Calculated properties

Task: estimate the r2SCAN meta-GGA result for amorphous Al37Si26La22Y15 oxide (remark: a learned potential made the glass).
Answer: static dielectric constant 11.746

Task: estimate the HSE06 hybrid DFT result for amorphous La0.56Si0.35Ti0.09O1.72 (remark: a learned potential made the glass).
Answer: computed gap with tail states 5.085 eV

Q: What does r2SCAN meta-GGA give for amorphous Si61Ca39 oxynitride with 45% N (remark: a learned potential made the glass)?
A: The static dielectric constant is 10.574.

Task: estimate the HSE06 hybrid DFT result for a F-for-N substitution (F(N)) in amorphous Si–N–O (36.4 at.% Si, 18.2 at.% N and 45.5 at.% O) (remark: this method missed its lab check in oxides; a learned potential made the glass; HSE06 spreads holes too much in silica; only 3 of 6 sites gave a value).
Answer: standard deviation over sites of the vertical level above valence band (charge -1 to 0) 1.61 eV

Q: What does r2SCAN+rVV10 give for amorphous In89Si11 oxide (remark: a learned potential made the glass)?
A: The electronic dielectric constant is 4.23 and the static dielectric constant is 15.6.

Task: estimate the a learned potential result for amorphous Si0.5Ta0.39Sc0.11O2.14.
Answer: density 4.332 g/cm³, number density 66.169 atoms/nm³ and mean coordination of the cations 4.680

Task: estimate the r2SCAN meta-GGA result for Cu0.64Ti0.13P0.23 glass (remark: a learned potential made the glass; the alloy has partly unmixed).
Answer: Kubo-Greenwood resistivity at 300 K 211 μΩ cm

Q: What does r2SCAN with HSE06's shift give for amorphous C40H38Si22 at 1.772 g/cm³ (remark: a learned potential made the glass; this method failed a lab check: refractive index)?
A: The refractive index at 633 nm is 2.047.